Within r²SCAN, TiPdAs in P-62m is found to have an electric field gradient Vzz at Ti of 1.91 ×10²¹ V/m², a ηQ(Ti) of 0.06, a Ti quadrupolar coupling constant CQ (absolute value) of 11.4 MHz and a highest pure quadrupole resonance frequency of titanium of 2.44 MHz.

1T-PdTe₂ was studied in r²SCAN+rVV10, where its interband contribution to ε2 at 0.5 eV equals 82, its interband contribution to ε2 at 0.75 eV equals 57, its interband contribution to ε2 at 1 eV equals 46, its interband contribution to ε2 at 1.25 eV equals 42, its interband contribution to ε2 at 1.5 eV equals 43 and its interband contribution to ε2 at 2 eV equals 21.

Within r²SCAN, TaVSi2As2 in P4mm is found to have a formation energy per atom of -0.5 eV/atom.

triclinic C₁₀H₁₄Cl₂N₄OZn in P-1, no. 2 was studied in r²SCAN+rVV10, where its electron effective mass me* at 11° from c equals 6.0 mₑ, its effective mass of electrons at an angle of 23° to the crystallographic a axis equals 21 mₑ and its conduction-band effective mass 18° off the ac-plane normal equals 41 mₑ.

NaInNpS4 in Imma was studied in r²SCAN+rVV10, where its In quadrupolar coupling constant CQ (absolute value) equals 118 MHz and its highest pure quadrupole resonance frequency of indium equals 19.3 MHz.

rhombohedral NbHS₂ in R3m, no. 160 was studied in r²SCAN+rVV10, where its in-plane (ab) hole effective mass equals 0.76 mₑ and its effective mass of holes in the c direction equals 1.9 mₑ.

monoclinic Sc₈IrGa₂ in C2/m, no. 12 was studied in r²SCAN, where its n(Ga 4p) per atom summed over filled states equals 2.9 and its gallium 4p band centre (filled states only, Fermi level at zero) equals -2.04 eV.

C18H20Li2O12 in P-1 was studied in r²SCAN + SOC, where its r2SCAN Eg w/ SOC equals 1.68 eV.